Computed values

Within r2SCAN with HSE06 band edges, vanadium substituting for W in barium calcium tungsten oxide (Ba2CaWO6) (I4/m, #87) (optimal growth conditions for forming the defect) (remark: further charges may be stable) is found to have a formation energy (EF = Eg/2) of 0.98 eV.

Within r2SCAN with HSE06 band edges, Sb substituting for Sn (SbSn) in SnTe3O8 (Ia-3, #206) (optimal growth conditions for forming the defect) is found to have a formation energy (EF = Eg/2) of -0.43 eV.

Within r2SCAN with HSE06 band edges, antisite Te on the Ti sublattice (TeTi) in CaTiTeO6 (P312, #149) (optimal growth conditions for forming the defect) (remark: further charges may be stable) is found to have a formation energy (EF = Eg/2) of -0.19 eV.

W in an interstitial position (W_i) in rhombohedral YOF (R-3m, #166) (optimal growth conditions for forming the defect) was studied in r2SCAN with HSE06 band edges (remark: further charges may be stable), where its formation energy (EF = Eg/2) equals 5.42 eV.

W substituting for Ta (WTa) in aluminum tantalum oxide (AlTaO4) (Pbcn, #60) (optimal growth conditions for forming the defect) was studied in r2SCAN with HSE06 band edges, where its formation energy (EF = Eg/2) equals -0.44 eV.

Antisite Zn on the Na sublattice (ZnNa) in sodium silver zinc fluoride (NaAgZnF4) (Imma, #74) (optimal growth conditions for forming the defect) was studied in r2SCAN with HSE06 band edges (remark: further charges may be stable), where its formation energy (EF = Eg/2) equals 0.77 eV.

Sn substituting for Bi (SnBi) in triclinic BiNbO4 (2i, frac. coords. 0.22 0.17 0.13, growth conditions minimizing the defect's E_form) was studied in r2SCAN with HSE06 band edges, where its formation energy (EF = Eg/2) equals 0.40 eV.

Within r2SCAN with HSE06 band edges, Tm on Na's site in NaLi3SiO4 (I41/a) (in the growth that favours it most) (remark: further charges may be stable) is found to have a formation energy (EF = Eg/2) of -0.12 eV.

Within r2SCAN with HSE06 band edges, antisite W on the Bi sublattice (WBi) in Aurivillius-phase Bi2W2O9 (Pbcn, #60) (optimal growth conditions for forming the defect) (remark: further charges may be stable) is found to have a formation energy (EF = Eg/2) of -0.46 eV.

Sb on Ge's site in CaGeO3 (P-1) (site 2i at 0.15 0.91 0.22, in the growth that favours it most) was studied in r2SCAN with HSE06 band edges (remark: further charges may be stable), where its formation energy (EF = Eg/2) equals 1.21 eV.

Mn on Hf's site in CaHfS3 (Pnma) (in the growth that favours it most) was studied in r2SCAN with HSE06 band edges (remark: further charges may be stable), where its formation energy (EF = Eg/2) equals 0.61 eV.

Within r2SCAN with HSE06 band edges, Tm substituting for Mg (TmMg) in magnesium titanium nitride (Mg4TiN4) (P-1, #2) (2i, frac. coords. 0.25 0.74 0.5, growth conditions minimizing the defect's E_form) (remark: further charges may be stable) is found to have a formation energy (EF = Eg/2) of -0.13 eV.

Vanadium substituting for Ge in Bi12GeO20 (I23, #197) (optimal growth conditions for forming the defect) was studied in r2SCAN with HSE06 band edges (remark: further charges may be stable), where its formation energy (EF = Eg/2) equals -1.14 eV.

Ta substituting for W (TaW) in γ-WO3 (4e (0.03, 0.03, 0.28), under optimal growth conditions for forming this defect) was studied in r2SCAN with HSE06 band edges, where its formation energy (EF = Eg/2) equals 1.20 eV.

Within r2SCAN with HSE06 band edges, W on Nb's site in BaNbSbO6 (P-31c) (in the growth that favours it most) is found to have a formation energy (EF = Eg/2) of -0.48 eV.

An O vacancy (VO) in NiAs-type BaO (optimal growth conditions for forming the defect) was studied in r2SCAN with HSE06 band edges (remark: further charges may be stable), where its formation energy (EF = Eg/2) equals -1.28 eV.

Hf substituting for Sm (HfSm) in rhombohedral SmOF (optimal growth conditions for forming the defect) was studied in r2SCAN with HSE06 band edges, where its formation energy (EF = Eg/2) equals -0.66 eV.

Within r2SCAN with HSE06 band edges, Y substituting for Ba (YBa) in barium lanthanum bismuth oxide (Ba2LaBiO6) (C2/m, #12) (optimal growth conditions for forming the defect) is found to have a formation energy (EF = Eg/2) of 1.52 eV.

Mg substituting for Ga (MgGa) in Ga2GeO5 (Cmcm, #63) (optimal growth conditions for forming the defect) was studied in r2SCAN with HSE06 band edges (remark: further charges may be stable), where its formation energy (EF = Eg/2) equals 0.80 eV.

Within r2SCAN with HSE06 band edges, Co substituting for U (CoU) in lithium uranium oxide (Li4UO5) (I4/m, #87) (optimal growth conditions for forming the defect) is found to have a formation energy (EF = Eg/2) of 2.26 eV.

Interstitial In (In_i) in In2TeO6 (P321, #150) (optimal growth conditions for forming the defect) was studied in r2SCAN with HSE06 band edges (remark: further charges may be stable), where its formation energy (EF = Eg/2) equals 0.49 eV.

Within r2SCAN with HSE06 band edges, Nb on W's site in Cu2WO4 (P-1) (site 2i at 0.35 0.64 0.77, in the growth that favours it most) (remark: further charges may be stable) is found to have a formation energy (EF = Eg/2) of -0.09 eV.

Interstitial O in BaCa(CO3)2 (P21/m) (in the growth that favours it most) was studied in r2SCAN with HSE06 band edges (remark: further charges may be stable), where its formation energy (EF = Eg/2) equals 0.65 eV.

Within r2SCAN with HSE06 band edges, Co substituting for Mg (CoMg) in wolframite-type MgMoO4 (optimal growth conditions for forming the defect) (remark: further charges may be stable) is found to have a formation energy (EF = Eg/2) of 0.02 eV.